{"formula": "3C-SiC", "sg": "F-43m", "case": "In on C's site, charge +2, 3 unpaired electrons, no free-carrier scattering", "xc": "HSE06 (partly with r2SCAN force constants) + T-matrix and Boltzmann transport", "remark": "the same calculation in r2SCAN missed its lab check on dopants that give free carriers; the defect's scattering is probably a little low; leaves out scattering by the defect's spin or reorientation; may not be converged in the phonon mesh; from a small supercell, whose images affect the defect strongly", "kL (300 K, defect conc. 1e17 cm⁻³) [W m-1 K-1]": 538, "kL (300 K, defect conc. 1e18 cm⁻³) [W m-1 K-1]": 519, "phononic thermal conductivity at 300 K with 1 × 10¹⁹ defects per cubic centimetre [W m-1 K-1]": 413, "κ_latt(300 K) at a defect concentration of 1×10²⁰ cm⁻³ [W m-1 K-1]": 182}